Crystal; System; Theory; Remark; Zero-point correction to the reaction energy (from the separated reactants to the product) [eV]
dimer-reconstructed Si(100)-(2×1) surface with each dimer atom capped by one H; "etch step (*O)2(*SiH)SiH + H(g) → (*O)(*SiH)SiH2 + *O• (H• breaking the Si-O back bond, from the Si side; O inserted in two of its back bonds), 1.18 nm^2 surface supercell"; r2SCAN+rVV10; other bonds change too; 0.20